hexagonal Cs<sub>6</sub>VP<sub>4</sub> [P6<sub>3</sub>mc]
functional: r²SCAN+rVV10
states at the Fermi level: 0.58 per eV per atom

tetragonal V<sub>2</sub>RhAl<sub>2</sub> [I4/mmm]
functional: DFT-r2SCAN
states at the Fermi level: 0.51 per eV per atom

La8Zn2Ge [C2/m]
functional: DFT-r2SCAN
states at the Fermi level: 0.98 per eV per atom

cubic NiSbSe [P2<sub>1</sub>3]
functional: DFT-r2SCAN
states at the Fermi level: 0.46 per eV per atom

hexagonal Zr<sub>3</sub>RhGa<sub>3</sub>Ge<sub>2</sub> [P-62m]
functional: DFT-r2SCAN
states at the Fermi level: 0.58 per eV per atom

hexagonal Mg<sub>4</sub>Al<sub>5</sub> [P6<sub>3</sub>/mmc]
functional: DFT-r2SCAN
states at the Fermi level: 0.41 per eV per atom

monoclinic Ca<sub>4</sub>Pd<sub>2</sub>Ag<sub>5</sub> [P2/m]
functional: DFT-r2SCAN
states at the Fermi level: 0.33 per eV per atom

orthorhombic LiCeZrS<sub>4</sub> [Imma]
functional: DFT-r2SCAN
states at the Fermi level: 0.31 per eV per atom

tetragonal NiPdPtCu [P4mm]
functional: DFT-r2SCAN
states at the Fermi level: 0.76 per eV per atom

Mg2HfSn [P4/mmm]
functional: DFT-r2SCAN
states at the Fermi level: 0.41 per eV per atom

tetragonal TaVMn<sub>2</sub> [P4/mmm]
functional: DFT-r2SCAN
states at the Fermi level: 0.25 per eV per atom

tetragonal Mg<sub>2</sub>Ag<sub>6</sub>Zn [P4<sub>2</sub>/mnm]
functional: DFT-r2SCAN
states at the Fermi level: 0.23 per eV per atom

hexagonal La<sub>2</sub>AgAuSi<sub>2</sub> [P-6m2]
functional: DFT-r2SCAN
states at the Fermi level: 0.29 per eV per atom

monoclinic V<sub>3</sub>NiAl [P2<sub>1</sub>/m]
functional: DFT-r2SCAN
states at the Fermi level: 0.49 per eV per atom

tetragonal LaNiRhGaSn [P4/nmm]
functional: DFT-r2SCAN
states at the Fermi level: 0.82 per eV per atom

Sr4Ag3Ga [Pmm2]
functional: DFT-r2SCAN
states at the Fermi level: 0.67 per eV per atom